{"formula": "O2 Rb1 Sc1", "sg": "#122", "case": "(110) slab, 4.2 Å film", "xc": "HISS", "electron affinity (EA) [eV]": 1.29}
{"formula": "Au1 In1 Te2", "case": "2D sheet", "xc": "vdW-DF-C09", "electron affinity (EA) [eV]": 3.86}
{"formula": "CdSn4Te5", "sg": "I4", "case": "(110) surface, 13.9 Å film", "xc": "DFT-r2SCAN", "electron affinity (EA) [eV]": 4.19}
{"formula": "Hg2 S3 Zn1", "sg": "#36", "case": "(100) slab, 18.1 Å film", "xc": "rMS-RPBEl", "electron affinity (EA) [eV]": 4.56}
{"formula": "AcOCl", "sg": "P4/nmm", "case": "(100) surface, 4.2 Å film", "xc": "optPBE-vdW", "electron affinity (EA) [eV]": 2.69}
{"formula": "scandium sesquitelluride", "sg": "#11", "case": "(010) slab, 6.1 Å film", "xc": "DFT-HSE06", "electron affinity (EA) [eV]": 4.09}
{"formula": "CsPbI3", "sg": "Cmcm", "case": "(110) surface, 9.0 Å film", "xc": "DFT-HSE06", "electron affinity (EA) [eV]": 2.84}
{"formula": "Ga4 O8 Si1", "sg": "#12", "case": "(001) slab, 7.5 Å film", "xc": "DFT-r2SCAN", "electron affinity (EA) [eV]": 5.30}